LiVCl3 [P-3m1]; PBE; largest local moment 2.24 Bohr magnetons; magnetisation μ_0M 0.00 T; energy of the lowest non-ferromagnetic order relative to the ferromagnetic state -3 meV per magnetic atom
Co₄Ca [I4/mmm, #139]; PBE; volume per atom 15.1 Å³ per atom
TlBiF6 [Fm-3m]; HSE06; net magnetic moment μ 0.00 μ_B/atom
Mn2Ir2Al [P4/mmm]; r²SCAN; volume per atom 13.9 Å³ per atom
AlAgTe₂ [I-42d, #122], (110)-oriented surface; r²SCAN; IE (semilocal DFT) 5.35 eV; semi-local DFT electron affinity (EA) 3.53 eV
AuLa₂Rb₃O₄ [R-3m, #166]; r²SCAN; net magnetic moment μ 0.00 μ_B/atom
TaMg₂LuN₄ [C2, #5]; r²SCAN; volume per atom 11.1 Å³ per atom
Mg2NiH4 [P213]; r2SCAN+rVV10; calculated direct band gap 2.02 eV [experiment: Mg2NiH4 (low-temperature monoclinic, C2/c): band gap = 1.68 eV (powder, resistivity and reflection)]